Simulation summary

1. rocksalt zirconium(IV) carbide: WC electronic DOS in a window of about ±0.4 eV centered on the Fermi energy 0.159 states/eV per atom, Voigt–Reuss–Hill shear modulus 171.3 GPa, VRH Young's modulus 413.3 GPa, elastic stiffness c11 492.1 GPa, elastic stiffness c12 106.2 GPa, elastic stiffness c44 158.2 GPa; vs experiment: shear modulus 162 GPa (298 K), Young's modulus 400 GPa (ceramic, typical value), C11 472 GPa (rock salt, single crystal), C12 99 GPa (rock salt, single crystal), C44 159 GPa (rock salt, single crystal)
2. fluorite-type PtAl2 (Fm-3m), (111) surface, 10.2 Å film: PBE (remark: doubtful: it includes the strain energy of another functional's geometry) E_surf 1.15 J/m²
3. monoclinic Ni2P2S3Te3 (Cm, No. 8): rev-vdW-DF2 (remark: doubtful) electronic DOS in a window of about ±0.2 eV centered on the Fermi energy 0.391 states/eV per atom
4. monoclinic YSc2Al2N5 (C2/m, No. 12): SevenNet-0 (machine-learned potential) (remark: doubtful: the cell and its end members may not have kept one structure) energy relative to the composition-weighted average of YSc4N5 and YAl4N5 in their I4/m forms 22.56 meV/atom
5. cubic nickel disilicide(111) surface (Fm-3m, No. 225), 12.6 Å film: PBE average nearest-neighbor distance 2.341 angstrom, slab thickness d between the centres of the outermost atoms 10.80 angstrom, shortest interatomic distance d_min 2.324 angstrom
6. PbAs2O6 (P-31m): SevenNet-l3i5 (machine-learned potential) volume per atom 13.3 Å3/atom
7. orthorhombic Nb8C5N (Cmmm, No. 65): LDA average distance between C and its 6 nearest neighbours 2.191 angstrom
8. cubic CoNi3Si8 (Pm-3m, No. 221), neutral vacant Si site (Va_Si), 24-atom cell: LDA electronic DOS in a window of about ±0.4 eV centered on the Fermi energy 0.267 states/eV per atom
9. trigonal SrCu2As2 (P-3m1, No. 164), substitutional S impurity at the As site (S_As), 8.33% S: LDA electronic DOS in a window of about ±0.4 eV centered on the Fermi energy 0.622 states/eV per atom
10. orthorhombic GaAlBiAs (I212121, No. 24): PET-OMat-S (machine-learned potential) Voigt–Reuss–Hill shear modulus 28.61 GPa, VRH Young's modulus 71.17 GPa, ω_max(Γ) of the simulation cell 327.3 cm-1, energy relative to the composition-weighted average of GaAlBi2 and GaAlAs2 in their P-4m2 forms 27.21 meV/atom
11. fcc gold, neutral H in an interstitial position (H_i), 27-atom cell: PBEsol (remark: doubtful) electronic DOS in a window of about ±0.4 eV centered on the Fermi energy 0.303 states/eV per atom
12. TaMo3N4, slab model of the (10-10) surface, about 7 Å thick: PBEsol theoretical band gap 0.00 eV
13. ε-cobalt monosilicide(001) surface, 8.8 Å film: LDA workfunction 4.73 eV; vs experiment: CoSi (P213): work function 4.87 eV (polycrystal)
14. SbVN2Cl2 (R3m): PBE+D3(BJ) magnetic moment per atom 0.05 μB per atom
15. indium monoantimonide, slab model of the (100) surface, about 8 Å thick, with As for the outermost Sb: PBEsol average nearest-neighbor distance 2.927 angstrom, z_max − z_min of the atomic positions 5.360 angstrom, distance from a substituent to the closest unsubstituted atom of the slab 2.838 angstrom
16. orthorhombic Ta3WMo2 (Amm2, No. 38), neutral antisite Ta on the Mo sublattice (Ta_Mo) (14-fold site), 36-atom cell: PBEsol electronic DOS in a window of about ±0.4 eV centered on the Fermi energy 0.718 states/eV per atom